## amorphous SiO$_2$ surface at a coverage of 4.1 OH per nm², C atom (in a molecule with no bond to the surface; bonded to 3 H and O) of intact adsorbed SiMe3(OMe), adsorbed at an areal density of 0.69/nm²
r2SCAN ΔSCF on r2SCAN+rVV10 geometries results
remark: its lab check passed, but had no case like this; one small patch, and a learned potential made the glass; the surface is metastable, as it has a lower form
C 1s BE (vs. E$_{vac}$ of the adsorbate-free surface, one-point calibration to experiment): 291.74 eV

## pristine (0001) facet of α-phase Al$_2$O$_3$, C atom (bonded to 3 H and Si; one of 3 alike) of intact adsorbed SiMe3Cl, adsorbed at an areal density of 0.73/nm²
HSE06 ΔSCF on r2SCAN+rVV10 geometries results
remark: its lab check passed, but had no case like this; at best metastable, as a reacted form is lower
C 1s BE (vs. E$_{vac}$ of the adsorbate-free surface, one-point calibration to experiment): 289.79 eV

## Ru(0001), with a full layer of H in fcc hollows, C atom (in C5H9N2, which has no bond to the surface; bonded to H, C and N; one of 2 alike) of reacted 1,3-dimethylimidazol-2-ylidene (turned into C5H9N2 (with H from the slab, with no bond to the surface)), coverage 0.99 per nm²
r2SCAN ΔSCF on r2SCAN+rVV10 geometries results
remark: its lab check passed, but had no case like this; other products may be lower; the hole is probably overscreened in this small cell; a charge-transfer final state, so the main line may lie higher
BE(C 1s) relative to the Fermi edge with single-line experimental calibration: 286.51 eV

## bare Si(100), with buckled dimers (p(2×2)), C atom (bonded to H and 2 C, and to Si of the surface; one of 2 alike) of intact adsorbed MgCp2, coverage 0.85 per nm²
PBEsol ΔSCF on r2SCAN+rVV10 geometries results
remark: its lab check passed, but had no case like this; partly dissociated, with a bond stretched by over 18%
C 1s BE (vs. E$_{vac}$ of the adsorbate-free surface, one-point calibration to experiment): 289.89 eV

## amorphous HfO$_2$ surface at a coverage of 6.7 OH per nm², C atom (bonded to 2 O and C) of intact adsorbed acetic acid, adsorbed at an areal density of 0.84/nm²
HSE06 ΔSCF on r2SCAN+rVV10 geometries results
remark: its lab check passed, but had no case like this; one small patch, and a learned potential made the glass; less sure, as electrons probably drifted into a level that the hole pulls down
C 1s BE (vs. E$_{vac}$ of the adsorbate-free surface, one-point calibration to experiment): 294.33 eV

## half-monolayer (2×1) phase of O in triply coordinated sites on Mo(110), C atom (in C4H10AlO; bonded to 3 H and Al) of reacted AlMe2(OiPr) (split into C4H10AlO (on Mo and O) and CH3 (on Mo)), adsorbed at an areal density of 0.89/nm²
RPBE ΔSCF on r2SCAN+rVV10 geometries results
remark: its lab check passed, but had no case like this; other products may be lower; the hole is probably overscreened in this small cell
BE(C 1s) relative to the Fermi edge with single-line experimental calibration: 284.43 eV